compound & space group & case & method & remark & result \\
\hline
TaRuAgO6 & P312 & - & r2SCAN & - & volume 12.2 Å³ per atom \\
RbBaP & F-43m & - & RS-DDH & - & calculated band gap 1.77 eV \\
tetragonal Bi$_{4}$Br$_{2}$Ru & I4/m & +2% biaxial strain in the (110) plane & r²SCAN+rVV10 & doubtful: the cells may differ in a second way, such as a distortion that only some of them made, so their differences needn't come from the stated change & calculated band gap 0.87 eV \\
triclinic HNa$_{2}$PSe$_{4}$ & P1 & on the lattice of Cu2HPSe4 & LC-ωPBE & - & calculated smallest direct gap 7.474 eV \\
orthorhombic InO$_{3}$Ru & Pnma & on the lattice of YRuO3 & TM & - & density of states within about 0.4 eV of the Fermi level 0.463 states/eV per atom; spin polarisation near the Fermi level -55.33 %; largest spin moment on one atom 0.791 μB \\
Pd3Se4 & Fd-3m & - & r2SCAN & - & density 7.191 g/cm³; mean distance to the nearest neighbour 2.488 Å; lattice constant a 10.55 Å; mean distance from the Pd site to its first shell of neighbours 2.518 Å \\
hexagonal NScSn & P$\bar{6}$m2 & - & PBEsol & - & volume 16.9 Å³ per atom \\
tetragonal AlNbPd$_{2}$ & P4/mmm & - & r2SCAN & - & elastic constant C13 163.7 GPa; elastic constant C33 253.3 GPa; elastic constant C44 114.5 GPa; Poisson's ratio (Hill average) 0.322; longitudinal speed of sound in a polycrystal 5.680 km/s; transverse speed of sound in a polycrystal 2.913 km/s \\
Sr2GeS3 & C2/c & - & PBEsol & - & volume 24.8 Å³ per atom \\
orthorhombic B$_{4}$InMn$_{2}$W & Pmmm & - & PBEsol & - & lowest optical phonon at the zone centre (negative if imaginary) 71.39 cm⁻¹ \\
hexagonal Ag$_{2}$GeNa$_{2}$Sn & P$\bar{6}$m2 & - & PBEsol+SOC & - & lowest optical phonon at the zone centre (negative if imaginary) 33.17 cm⁻¹ \\
rhombohedral Cr$_{2}$HfN$_{5}$Ti$_{2}$ & R3m & -1.2% biaxial strain in the (10-10) plane & PBEsol+DMFT & - & largest lasting moment of a d shell in the paramagnet 2.180 μB; largest instantaneous moment of a d shell 2.612 μB \\
tetragonal MoNTi & I4$_{1}$md & +1% uniaxial strain along [110] & LAK & - & density of states within about 0.2 eV of the Fermi level 0.680 states/eV per atom \\
tetragonal MnPd$_{6}$Ta & P4/mmm & - & PBEsol & - & density of states within about 0.2 eV of the Fermi level 0.333 states/eV per atom; spin polarisation near the Fermi level 33.09 %; shear modulus (Hill average) 95.42 GPa; Young's modulus (Hill average) 248.1 GPa; elastic constant C11 347.8 GPa; elastic constant C12 103.2 GPa \\
monoclinic Br$_{2}$ISn & C2/m & -1% biaxial strain in the (001) plane & r²SCANh & - & calculated smallest direct gap 3.087 eV \\
MgCdPb2O4 & Pmm2 & - & LDA & - & hole mass (harmonic mean over directions) 0.820 m_e \\
AgCu7 & P-6m2 & at 6 GPa & r2SCAN & - & lattice constant a 4.062 Å; lattice constant c 7.234 Å; density 8.877 g/cm³; mean distance to the nearest neighbour 2.337 Å; shortest distance from Ag to its first shell of neighbours 2.345 Å; longest distance from Ag to its first shell of neighbours 2.659 Å \\
L1₁-ordered CuPt & - & -0.5% uniaxial strain along [11-20] & PBEsol & - & volume 13.4 Å³ per atom \\
orthorhombic AsB$_{4}$PSb$_{2}$ & Amm2 & at 1 GPa & B3PW91 & - & volume 15.1 Å³ per atom \\
Mn2GeCl6 & C2/m & on the lattice of Mn2GeBr6 & rVV10 & - & calculated band gap 2.02 eV \\
cubic LiRhTaTl & F$\bar{4}$3m & - & PET-OMat-S+D3(BJ) (machine-learned potential) & - & formation energy -0.17 eV per atom \\
MgSc4Co5 & P4/mmm & - & r2SCAN & - & density 5.663 g/cm³; mean distance to the nearest neighbour 2.655 Å; lattice constant a 3.090 Å; lattice constant c 15.32 Å; mean distance from the Sc site to its 8 nearest neighbours 2.674 Å \\
orthorhombic C$_{2}$N$_{2}$S$_{3}$ & Pnma & - & r²SCAN+D3(BJ) & - & electron effective mass 0.81 electron masses \\
monoclinic S$_{7}$Sn$_{8}$Te & Cm & - & LDA & - & calculated band gap 0.65 eV \\